First-principles data

At the HSE06-D3(BJ)//r2SCAN+rVV10 with a ωB97M-V cluster correction level, the etch step (*NH)Si(CH3)3 + H2O(g) → *NH2 + Si(CH3)3(OH)(g) (H2O breaking the last Si-N back bond) on α-cristobalite SiO2(101) with 4.9 single silanols per nm² (1.63 nm² cell) (remark: r2SCAN+rVV10 missed its lab check on barriers; a lower path may exist) shows an energy barrier from the adsorbed reactants to the transition state of 1.22 eV, a TS energy relative to isolated reactants of 0.56 eV and a reverse activation energy relative to the adsorbed products of 1.11 eV.
At the RPBE//r2SCAN+rVV10 level, the reaction N-H* + Cu(acac)2 → N-Cu(acac)* + Hacac (first ligand exchange) on beta-Si₃N₄ (0001) surface, 6.0 NH₂/nm² + 6.0 NH/nm² (1.50 nm² cell) (remark: r2SCAN+rVV10 missed its lab check on barriers; a higher saddle may lie on the way; the saddle covers only a later part of the step) shows an activation barrier from the adsorbed state of 1.11 eV, an ETS relative to separated reactants of 1.61 eV and an overall activation energy, largest rise from any state to a later one, with desorption included of 1.61 eV.